Calculated properties

HSE06 gives interstitial O next to interstitial O in β-Ga2O3 [C2/m] (charge +1, spin 1/2, about C1 symmetry, nucleus: Ga with 4 O at 1.79 to 2.03 Å, 2.41 Å from the atom with the most spin) (remark: this charge is never the stable one; the isotropic part lacks core polarization) an isotropic hf interaction constant a of ⁶⁹Ga of -8.66 MHz and a Ga-69 dipolar hyperfine constant A_dip (A∥ = A_iso + 2A_dip) of 1.19 MHz. DD-PBE0 on HSE06 geometries predicts that Si_Ga–v_Ga in wurtzite GaN [P63mc] (charge 0, spin 1, about C1 symmetry, nucleus: Ga with 4 N at 1.92 to 1.95 Å, 1.92 Å from the atom with the most spin) (remark: the ground state is unsure; the isotropic part lacks core polarization) has an isotropic hf interaction constant a of ⁶⁹Ga of -49.1 MHz and a Ga-69 dipolar hyperfine constant A_dip (A∥ = A_iso + 2A_dip) of 0.42 MHz. PBEsol on HSE06 geometries gives Ir_Ga in ZnGaInO4 [P2/m] (Ga and Zn ordered in rows, charge +3, spin 1/2, about Cs symmetry, nucleus: Ga with 4 O at 1.85 to 1.94 Å, 3.24 Å from the atom with the most spin) (remark: the isotropic part lacks core polarization) an isotropic hf interaction constant a of ⁶⁹Ga of -5.33 MHz and a Ga-69 dipolar hyperfine constant A_dip (A∥ = A_iso + 2A_dip) of 0.23 MHz.